r2SCAN on r2SCAN+rVV10 geometries gives a Hf atom (in Cl3Hf; bonded to 3 Cl, and to As of the surface) of the adsorbed product of the step HfCl4 → HfCl3* + Cl* on clean InAs(110) slab (adsorbed at an areal density of 0.64/nm²) (remark: the product may have lower forms) a Bader effective charge of hafnium in the ground state of 2.14 e.
DFT-r2SCAN gives Hf on Ti's site in Ti3SiC2 (space group P63/mmc) (the lowest of the inequivalent sites) a QTAIM atomic charge q(Hf) of 1.74 e, a magnetic moment on the Hf atom of 0 Bohr magnetons, a relaxation volume of 5.2 Å3, a minimum Hf-C distance of 2.19 Å and a minimum Hf-Si distance of 2.74 Å.
DFT-r2SCAN gives the (Hf_Y + Al_Y) complex in cubic yttrium oxide (space group Ia-3) (charge +1, on the Y site with 6 O at 2.25 to 2.33 Å and the Y site with 6 O at 2.28 Å, atom: Hf with 6 O at 2.02 to 2.19 Å, part of the defect) a ground-state partial charge on hafnium from Bader analysis of 2.61 e.
r2SCAN on r2SCAN+rVV10 geometries predicts that a surface Hf atom (bonded to 7 O; 1.5 Å below the adsorbate-free surface's top heavy atom) beside intact adsorbed WCl6 on hydroxylated m-HfO2(-111) with terminal and bridging OH coverages of 2.3 and 2.3 nm⁻² (adsorbed at an areal density of 0.76/nm²) (remark: at best metastable, as a reacted form is lower; a bond of the surface opens) has a Bader effective charge of hafnium in the ground state of 2.67 e and a Bader charge of Hf with the core hole (hole charge included) of 2.84 e.
DFT-r2SCAN gives a Hf_Ir center in iridium monosilicide (IrSi) (space group Pnma) a QTAIM atomic charge q(Hf) of 1.70 e, a magnetic moment on the Hf atom of 0 Bohr magnetons, a relaxation volume of 8.2 Å3, a minimum Hf-Si distance of 2.64 Å and a minimum Hf-Ir distance of 2.76 Å.
r2SCAN on r2SCAN+rVV10 geometries gives a Hf atom (bonded to 4 Cl, and to 2 O of the surface) of intact adsorbed HfCl4 on OH-terminated Si(111) (one OH per surface Si atom) (adsorbed at an areal density of 0.87/nm²) (remark: an idealized termination; less sure, as electrons probably drifted into a level that the hole pulls down) a Bader charge of Hf with the core hole (hole charge included) of 2.46 e and an adsorbate Bader electron gain in the core-hole state (overstates charge transfer) of 0.33.
DFT-r2SCAN gives Hf on Si's site next to Hf on Si's site in beta-Si3N4 (space group P63/m) (charge 0, atom: Hf with 5 N at 1.98 to 2.87 Å, part of the defect) a ground-state partial charge on hafnium from Bader analysis of 2.30 e.
DFT-r2SCAN gives B on Si's site next to La on Hf's site in HfSiO4 (space group I41/amd) (charge 0) a Bader charge of one Hf atom 5.1 Å from the defect center of 2.71 e.
r2SCAN on r2SCAN+rVV10 geometries gives a Hf atom (in C8H25HfN4; bonded to 4 N, and to 2 O of the surface) of reacted Hf(NMe2)4 (turned into C8H25HfN4 (with H from the slab, on In and O)) on hydroxylated bixbyite In2O3(111), with 3.4 bridging OH per nm² (coverage 0.56 per nm²) (remark: other products may be lower) a Bader effective charge of hafnium in the ground state of 2.51 e, a Bader charge of Hf with the core hole (hole charge included) of 2.53 e and an adsorbate Bader electron gain in the core-hole state (overstates charge transfer) of 0.32.
r2SCAN+rVV10 gives one hafnium atom on an unsupported 1T-phase TiS2 monolayer with one sulfur vacancy on the upper side (landing site for approach from below) (remark: the atom pulls one of the sheet's from its place) an electrons lost by Hf according to Bader charge analysis of 1.70 e, a Hf magnetic moment (Hirshfeld) of 0.64 Bohr magnetons, a net spin magnetization of 0.08 Bohr magnetons, a shortest Hf-S distance of 2.31 Å and a shortest Hf-Ti distance of 3.35 Å.
DFT-r2SCAN predicts that hafnium diffusion via vacancies in divanadium nitride (V2N) (space group P-31m) (replacing vanadium, with a vanadium-site vacancy as its partner) has a net Bader charge of the Hf atom in the transition state of 1.40 e, a local magnetic moment on Hf in the transition state of 0 Bohr magnetons, a transition-state relaxation volume of 4.5 Å3 and a shortest Hf–N separation in the transition-state geometry of 2.09 Å.
r2SCAN on r2SCAN+rVV10 geometries predicts that a Hf atom (bonded to 4 Cl, and to 2 O of the surface) of intact adsorbed HfCl4 on unfunctionalized (10-10) face of ZnO in the wurtzite structure (adsorbed at an areal density of 0.75/nm²) has a Bader effective charge of hafnium in the ground state of 2.46 e.
r2SCAN+rVV10 predicts that one Hf atom on free-standing nanoporous graphene with a F-terminated one-ring pore (6 C atoms removed, 6 rim atoms each bonded to one F) (at its final position after adsorption) has an electrons lost by Hf according to Bader charge analysis of 1.12 e, a Hf magnetic moment (Hirshfeld) of 1.72 Bohr magnetons, a net spin magnetization of 2 Bohr magnetons, a shortest Hf-C distance of 2.09 Å and a shortest Hf-F distance of 2.30 Å.
DFT-r2SCAN gives interstitial Hf in amorphous MoN (initial guess: largest voids, structure relaxed, mean across sites) (remark: a learned potential made the glass) an atoms-in-molecules (AIM) charge on Hf at the saddle of the easiest diffusion jump of 2.10 e, a Bader atomic volume of Hf at the saddle point of the lowest-barrier jump of 11.7 Å3, a Hf magnetic moment at the saddle point of the easiest hop of 0 Bohr magnetons and a closest-atom distance from Hf at the transition state of the lowest-barrier diffusion hop of 2.08 Å.
r2SCAN on r2SCAN+rVV10 geometries predicts that a Hf atom (bonded to 4 Cl, and to As of the surface) of intact adsorbed HfCl4 on bare In0.5Ga0.5As(110) (coverage 0.69 per nm²) (remark: the alloy is an ordered stand-in; less sure, as electrons probably drifted into a level that the hole pulls down) has a Bader charge of Hf with the core hole (hole charge included) of 2.09 e and an adsorbate Bader electron gain in the core-hole state (overstates charge transfer) of 0.63.